First-principles data

Formula & Space group & Case & Functional & Remark & Result \\
\hline
RuFe$_3$Zn$_4$ & P4/mmm & in the unit cell of RuFe$_3$Al$_4$ & HSE06 & doubtful: the cell isn't fully relaxed & mean density of states in a window of roughly ±0.2 eV centred on E$_F$ 0.370 states/eV per atom; spin polarization near E$_F$ -28.10 %; largest local magnetic moment (spin contribution) 3.265 Bohr magnetons \\
SrLaRu$_2$Ge$_2$ & P4mm & shear strain of +2.25% between the [100] and [001] directions & PBEsol & - & mean density of states in a window of roughly ±0.2 eV centred on E$_F$ 0.755 states/eV per atom; strain energy 0.851 meV atom⁻¹; σ$_{shear}$ 0.541 GPa \\
MoPtTe$_4$ & P$\bar{6}$m2 & - & r2SCAN+rVV10 & - & mean density of states in a window of roughly ±0.2 eV centred on E$_F$ 0.439 states/eV per atom \\
Ca$_2$LaPt$_2$PdGa$_3$ & Amm2 & pressure: 3 GPa & r2SCAN & - & mean density of states in a window of roughly ±0.2 eV centred on E$_F$ 0.510 states/eV per atom \\
Ti$_2$Cu$_3$Ga & Cmmm & - & optB88-vdW & - & mean density of states in a window of roughly ±0.2 eV centred on E$_F$ 1.007 states/eV per atom; spin polarization near E$_F$ 14.74 %; largest local magnetic moment (spin contribution) 0.629 Bohr magnetons \\
Ag$_3$Cu$_5$ & P2/m & biaxially strained by +1.5% in the (001) plane & PBEsol & doubtful: the k-mesh, or the interpolation on it, may be too coarse & mean density of states in a window of roughly ±0.2 eV centred on E$_F$ 0.297 states/eV per atom \\
Cu$_2$NiSn & P4/mmm & - & WC & - & mean density of states in a window of roughly ±0.2 eV centred on E$_F$ 0.440 states/eV per atom; mean carrier speed at the Fermi energy 7.063 10⁵ m/s \\
SrCuMnGe$_2$ & I$\bar{4}$m2 & - & PBEsol+SOC & - & mean density of states in a window of roughly ±0.2 eV centred on E$_F$ 0.530 states/eV per atom; largest local magnetic moment (spin contribution) 3.186 Bohr magnetons; largest magnitude of the atomic orbital moment μ$_L$ 0.013 Bohr magnetons \\